Simulation summary

- MoBC [P63mc]: r²SCAN density 7.42 g/cm³, energy above competing phases 282 meV/atom, cohesive energy 6.55 eV/atom, states at Fermi level 0.38 per eV per atom
- Mg2TiNbO5N [P1]: HSE06 calculated least direct gap 4.39 eV, calculated band gap with spin-orbit coupling 4.34 eV
- MoPO4 [Cmcm]: r²SCAN+U density 4.46 g/cm³
- CrMo2F9 [Cmcm]: r²SCAN+U density 3.59 g/cm³, energy above competing phases 25 meV/atom
- Mg7B [P-3m1]: r²SCAN formation energy -0.03 eV per atom
- TiFeBe4 [F-43m]: r²SCAN density 4.13 g/cm³, energy above competing phases -57 meV/atom, cohesive energy 4.39 eV/atom, states at Fermi level 0.05 per eV per atom
- Ac2NI3 [Pbcn]: vdW-DF-cx volume 34.2 Å³ per atom
- CsVSe2 [I4122]: a test of r²SCAN+rVV10's magnetic order (no splitting calculated) (remark: not an altermagnet, but too close in energy to one to be ranked) mean altermagnetic splitting in HSE06 0.000 eV
- MgCoPdO3 [P2/m], no spin: r²SCAN+U formation energy -1.65 eV per atom
- HgCd2BeTe4 [Pmn21]: r²SCAN+rVV10 volume 31.0 Å³ per atom
- TlCa3N3 [P4/mmm]: r²SCAN magnetic moment 0.00 μB per atom
- CeOs2 [Fd-3m]: the RPA on the bulk modulus (on r²SCAN's orbitals) bulk modulus by the RPA 262 GPa